{"formula": "Al₂BiP", "sg": "I4̄2d", "xc": "PET-OMat-S (machine-learned potential)", "bulk modulus [GPa]": 56}
{"formula": "Na2PdPtP2S8", "sg": "Fmmm", "xc": "DFT-HSE06", "bulk modulus [GPa]": 21}
{"formula": "C₄Si₃Zr", "sg": "P4̄m2", "xc": "PET-MAD-S 1.6 (machine-learned potential)", "remark": "doubtful: the cell is unstable against strain in DFT", "bulk modulus [GPa]": 192}
{"formula": "SrPbCu2Sb2", "sg": "P-3m1", "xc": "PET-OMat-S (machine-learned potential)", "bulk modulus [GPa]": 49}
{"formula": "Au₄ScY₃", "sg": "P4/mmm", "xc": "DFT-PBEsol", "bulk modulus [GPa]": 101}
{"formula": "CuTlGeS4", "sg": "I-4", "xc": "DFT-PBEsol", "bulk modulus [GPa]": 37}
{"formula": "HgRb₂Se₄Si", "sg": "I4̄2m", "xc": "DFT-PBEsol", "bulk modulus [GPa]": 22}
{"formula": "Hf₅Zn", "sg": "P6̄2m", "xc": "DFT-r2SCAN", "bulk modulus [GPa]": 107}
{"formula": "In₄Rh₃", "sg": "R3̄m", "xc": "MACE-MPA-0 (machine-learned potential)", "bulk modulus [GPa]": 107}
{"formula": "AgAu₂Pd₉", "sg": "P3̄m1", "xc": "PET-OMat-S (machine-learned potential)", "bulk modulus [GPa]": 157}
{"formula": "GeHfO₈Sn₂", "sg": "Cmm2", "xc": "DFT-PBEsol", "bulk modulus [GPa]": 207}
{"formula": "CsLiS", "sg": "P4/nmm", "xc": "PET-OMAD-S (machine-learned potential)", "bulk modulus [GPa]": 22}